Simulation summary

tantalum chromium oxide (Ta₂Cr₂O₁₁) (R3̄m, no. 166), sheet, 2-layer-thick film by TM → ionization energy 8.35 eV
iridium nickel oxide (IrNiO₄), (010) film, ~12 Å thick ({110} of the parent tetragonal lattice), outermost O replaced by N by HSE06 hybrid DFT (remark: doubtful) → workfunction 5.97 eV
SrHI, sheet by r2SCAN meta-GGA → calculated widest gap in the density of states around E_F 4.476 eV, calculated HOMO-LUMO gap 4.476 eV
Hf-Pt-Pd compound Hf₂Pt₃Pd₃ (P6₃/mmc, no. 194), neutral Hf-site vacancy (V_Hf) (site 1 of 2), 32-atom host supercell by r2SCAN meta-GGA → mean radial shift ⟨Δr⟩ of the defect's first neighbours (negative if inward) -0.008 Å, maximum displacement of a host atom from its unrelaxed position 0.065 Å
Yb-Pb compound YbPb₃ (Pm3̄m, no. 221), (1 1 1) slab, 11.1 Å thick film by HSE06 hybrid DFT → workfunction 3.59 eV
SmSeO₃Cl (Pnma, no. 62) by r2SCAN meta-GGA → calculated widest gap in the density of states around E_F 2.199 eV, calculated HOMO-LUMO gap 1.207 eV
Co-Cu-Sn compound CoCu₃Sn₆ (P2₁/c, no. 14), (0 0 1) slab, 4.6 Å thick film by r2SCAN+rVV10 → calculated band gap E_g 0.00 eV
ordered MoSi₁.₅Ge₀.₅ (Amm2, no. 38), (0 1 0) slab, 9.1 Å thick film by MACE-MPA-0 (machine-learned potential) → surface energy σ 1.83 J/m^2